MoSeTe (P-3m1)
functional: vdW-DF-cx
volume: 23.0 Å³ per atom

Si2SbAs3O14 (No. 143)
functional: DFT-PBE
volume: 13.9 Å³ per atom